r2SCAN+rVV10 predicts that a shorted Hf0.5Zr0.5O2-based FeCAP (Pca21 phase, (111) orientation) with Pt(111) electrodes (6 cation planes thick, ordered alloy, fcc Pt strained to fit the film, abrupt single-domain model, polarization counted from cubic fluorite, polarized from bottom to top, with one O vacancy just above cation plane 4 from the bottom (by its place in the cubic fluorite), on a site that is fourfold in the bulk, one per 45 Å², neutral cell, planes counted from the interface that the polarization points away from) (remark: not checked against measurements; an electrode reconstructed) has a layer-resolved density of states at EF for cation layer 1 of 0.035 per eV per cation, a layer-resolved density of states at EF for cation layer 2 of 0.0023 per eV per cation, a layer-resolved density of states at EF for cation layer 3 of 0.00023 per eV per cation, a layer-resolved density of states at EF for cation layer 4 of 0.00059 per eV per cation, a layer-resolved density of states at EF for cation layer 5 of 0.0038 per eV per cation and a layer-resolved density of states at EF for cation layer 6 of 0.057 per eV per cation.